formula; symmetry; method; remark; E_f [eV atom⁻¹]
InPtMg2Sr; I4mm, #107; WC; doubtful: it includes the strain energy of another functional's geometry; -0.53
Al6InN7; Imm2, #44; r²SCAN; -; -1.36